According to HISS, an N vacancy near the interface of Si3N4 on the polar faces of Al0.25Ga0.75N (2.3 Å into the amorphous Si3N4 from interface 2, the N face, (000-1), of Al0.25Ga0.75N against Si3N4, at a site bonded to 3 Si) (remark: one site in one model; a metastable level in HSE06; a nearby site is lower; a lower state of another sort isn't counted; the defect moves or rebonds away from this site; the same calculation in HSE06 missed its lab check) has an Et − Ev (+1/0), Al0.25Ga0.75N of 3.46 eV.
According to HISS, oxygen vacancy near the interface of (0001)-oriented Al0.25Ga0.75N with Al2O3 (1.1 Å into the amorphous Al2O3 from interface 2, the N face, (000-1), of Al0.25Ga0.75N against Al2O3, at a site bonded to 3 Al) (remark: one site in one model; a metastable level in HSE06; the defect moves or rebonds away from this site; the same calculation in HSE06 missed its lab check) has an Et − Ev (+1/0), Al0.25Ga0.75N of 1.94 eV.